Computed values

Within r²SCAN, the (011̄2) facet of MnIr₂Al₄ in R3̄m is found to have a WF of 4.20 eV.
strontium thiocyanate in C2/c was studied in HSE, where its calculated VBM–CBM gap equals 5.01 eV.